Within SCAN+rVV10, BaGeF6 (barium hexafluorogermanate) (Fm-3m) is found to have a formation enthalpy of -3.29 eV/atom.
Hf2Si (dihafnium silicide) (I4/mcm) (-2% uniaxial strain along [110]) was studied in HSE06, where its DOS near EF (about ±0.2 eV) equals 0.341 states/eV per atom, its strain-induced change in total energy equals 5.681 meV atom⁻¹ and its applied uniaxial stress (σ > 0 for tension) equals -4.893 GPa.
MnTe (F-43m) (on the lattice of MgTe) was studied in optB88-vdW, where its magnetic moment per atom equals 2.49 Bohr magnetons per atom.
BeCu2SSe3Sn (P1) was studied in PBEsol, where its bulk modulus K equals 73 GPa.
Within PBEsol, Pb4S2SeTe (I-4m2) (at 0.5 GPa) is found to have a calculated band gap Eg of 0.00 eV.
Hf2ZrTa3Ti6 (Cmmm) was studied in r²SCAN, where its DOS near EF (about ±0.4 eV) equals 1.368 states/eV per atom.
Within LDA, Li2S4SnZn (I-42m) is found to have an elastic-constant Debye temperature TD of 295.7 K.
In the lab, HgS (P3221) shows a band gap of 2.1 eV (cinnabar (alpha), direct). cinnabar (mercury sulfide) (P3_221) was studied in sX-LDA, where its calculated smallest direct gap equals 2.025 eV.
Within PBEsol, CoRhRu2 (P2/m) (remark: without LO-TO splitting) is found to have a highest phonon wavenumber at q = 0 (without LO–TO splitting) of 257 cm^-1.
AuCaGaSr (R3m) was studied in SevenNet-l3i5 (machine-learned potential), where its stiffness matrix element C44 equals 4.64 GPa, its ν (Hill average) equals 0.350, its polycrystalline longitudinal elastic wave velocity vl equals 2.940 km s⁻¹, its polycrystalline transverse sound velocity equals 1.414 km s⁻¹ and its elastic-constant Debye temperature TD equals 145.4 K.
Within MACE-MPA-0 (machine-learned potential), Ba2Se6SnTi (Fm-3m) is found to have a polycrystalline longitudinal elastic wave velocity vl of 3.340 km s⁻¹, a polycrystalline transverse sound velocity of 1.648 km s⁻¹ and an elastic-constant Debye temperature TD of 180.4 K.
Hg4SSeTe2 (I-42m) (+2.4% uniaxial strain along [110], other dimensions held) was studied in PBEsol (remark: without LO-TO splitting), where its highest phonon wavenumber at q = 0 (without LO–TO splitting) equals 223 cm^-1.
Na2CdSnS4 (I-4) was studied in DSH, where its calculated band gap Eg equals 3.95 eV.
Cl6MgSrTl2 (R-3) was studied in r²SCAN, where its static dielectric constant κ equals 12.7.
Within DSH, Ba2O3Zn (Immm) is found to have a calculated band gap Eg of 4.44 eV.
Within r²SCAN, Cu4NbPt (F-43m) (+1.6% biaxial strain in the (110) plane) is found to have a crystal density of 11.47 g cm⁻³, a nearest-neighbor distance averaged over all atoms of 2.516 Å, a distance from platinum to the closest atom in its first coordination shell of 2.787 Å, a maximum first-shell bond length around platinum of 2.983 Å and a strain along the (110) plane normal of -1.335 %.